Task: estimate the DFT (PBEsol) result for ScBP$_2$ (space group Amm2).
Answer: V/N 15.5 Å³/atom

Q: What does vdW-DF give for Li$_3$Al$_2$Bi$_2$ (space group C2/m) (in the unit cell of Li$_3$In$_2$Bi$_2$)?
A: The computed energy gap is 0.00 eV.

Task: estimate the revPBE result for cubic strontium titanate (space group Pm$\bar{3}$m) (Pmmm prior to relaxation) (remark: doubtful: it includes the strain energy of another functional's geometry).
Answer: E$_{form}$ -2.93 eV atom⁻¹
Measurements on it find a formation enthalpy of -400.9 kcal/mol (298 K).

Q: What does DFT (PBE) give for MoCo$_2$Al (space group Fm$\bar{3}$m) (remark: doubtful: it includes the strain energy of another functional's geometry)?
A: The E$_{form}$ is -0.16 eV atom⁻¹.